{"formula": "germanium vacancy close to the interface between SiO₂ and Si₀.₇₅Ge₀.₂₅(001) strained to the Si lattice constant", "case": "at a depth of 0.5 Å in the Si₀.₇₅Ge₀.₂₅ from interface 1, with 1 Ge + 3 Si as nearest neighbors", "xc": "TASK", "remark": "one site in one model; shallow levels aren't counted; includes a wider rearrangement of the stack", "q (E_VBM ≤ EF ≤ E_CBM, Si₀.₇₅Ge₀.₂₅) [e]": 0.00}
{"formula": "O vacancy with added H and OH near the interface of HfO2/SiO2 on Si0.75Ge0.25(001) strained to Si", "case": "at a depth of 0.1 Å in a-SiO₂ from interface 1, its boundary with the upper Si₀.₇₅Ge₀.₂₅(001) surface", "xc": "HSE", "remark": "one site in one model; shallow levels aren't counted; a lower structure may be missing", "q (E_VBM ≤ EF ≤ E_CBM, Si₀.₇₅Ge₀.₂₅) [e]": 0.00}